{"formula": "a free-standing (010) film of 5 cation layers cut from brookite (Pbca) TiO2", "case": "indexed on a 9.2 × 5.4 × 5.1 Å cell, bare", "xc": "one-shot HSE06 on r2SCAN+rVV10 orbitals and geometries", "remark": "not checked against measurements; these methods wrongly put other TiO2 phases below rutile", "formation energy from the bulk rutile polymorph (P42/mnm) [meV per cation]": 222.9, "parent-crystal energy referenced to the bulk P42/mnm rutile phase [meV per cation]": -42.7}